Calculated properties

formula; case; method; remark; result
Er-doped monoclinic HfO2 (P21/c) with Er on 6.25% of cation sites and charge-compensating vacancies on 1.56% of O sites; -2% biaxial strain relative to the polar phase's (111) plane, lowest-energy orientation for this phase, one Hf30Er2O63 SQS cell; HSE06 on r2SCAN+rVV10 geometries; "not checked against measurements; the monoclinic phase is strongly distorted; 4f levels left out"; computed VBM–CBM gap (counting any defect levels) 5.55 eV
P21/c-phase Hf0.5Zr0.5O2 with 6.25% of cation sites Al, 3.12% of cation sites Si and 1.56% of O sites vacant to compensate charge; σ = 0, single SQS configuration, Zr15Hf14Al2SiO63; DFT-HSE06; not checked against measurements; computed VBM–CBM gap (counting any defect levels) 5.49 eV
calcium and molybdenum co-doped ZrO2, antipolar orthorhombic phase (Pbca), at 3.12% and 3.12% of cation sites, respectively; σ = 0, single SQS configuration, Zr30CaMoO64; HSE06 on r2SCAN+rVV10 geometries; not checked against measurements; computed VBM–CBM gap (counting any defect levels) 3.20 eV
halite-type GaN with dysprosium replacing 25% of the host cations; σ = 0, single SQS configuration, Ga36Dy12N48; r2SCAN+rVV10; "the same calculation in HSE06 missed its lab check; 4f levels left out"; computed VBM–CBM gap (counting any defect levels) 1.89 eV
monoclinic (P21/c) ZrO2 with Ge on 12.5% of the cation sites; stress-free, one quasi-random Zr28Ge4O64 cell; DFT-r2SCAN; "not checked against measurements; the monoclinic phase is strongly distorted"; computed VBM–CBM gap (counting any defect levels) 4.01 eV
(Lu, Nb)-codoped t-HfO2 (P42/nmc) with dopants on 6.25% and 6.25% of cation sites, respectively; σ = 0, single SQS configuration, Hf28Lu2Nb2O64; DFT-HSE06; "not checked against measurements; the tetragonal cell is distorted, and is tetragonal only on average"; computed VBM–CBM gap (counting any defect levels) 5.05 eV
antipolar orthorhombic HfO2 (space group Pbca) in which lanthanum and cerium substitute for 6.25% and 3.12% of the cations, respectively, and 1.56% of the oxygen sites are left empty to compensate; σ = 0, single SQS configuration, Hf29La2CeO63; r2SCAN+rVV10; not checked against measurements; computed VBM–CBM gap (counting any defect levels) 2.40 eV
wurtzite-structure Al0.75Sc0.25N with 50% of its cation sites occupied by Ga; zero stress, single Ga24Sc12Al12N48 SQS, homogeneous polarization switching via the nonpolar h-BN-like phase; HSE06 on r2SCAN+rVV10 geometries; -; computed VBM–CBM gap (at the transition state) 3.19 eV
polar o-phase (Pca21) ZrO2 containing uncompensated O vacancies at a site concentration of 3.12%; film orientation: (001), biaxial strain: -2%, cell: Zr32O62; r2SCAN+rVV10; not checked against measurements; computed VBM–CBM gap (counting any defect levels) 1.65 eV
bilayer of H-WSTe (Te-W-S from the bottom) on WSe2 in AbA BcB stacking; site order bottom to top, uppercase = anion, coherently strained layers; HSE06 on r2SCAN+rVV10 geometries; not checked against measurements; computed VBM–CBM gap 1.11 eV
polar orthorhombic (Pca21) ZrO2 with Ba on 3.12% of the cation sites and compensating vacancies on 1.56% of the O sites; (111) film at -1% biaxial strain, one quasi-random Zr31BaO63 cell, uniform polarization reversal with the polar and spacer layers swapping roles; HSE06 on r2SCAN+rVV10 geometries; -; computed VBM–CBM gap (at the transition state) 5.35 eV
monoclinic (P21/c) ZrO2 with Ba on 6.25% of the cation sites and compensating vacancies on 3.12% of the O sites; stress-free, one quasi-random Zr30Ba2O62 cell; DFT-PBEsol; not checked against measurements; computed VBM–CBM gap (counting any defect levels) 3.65 eV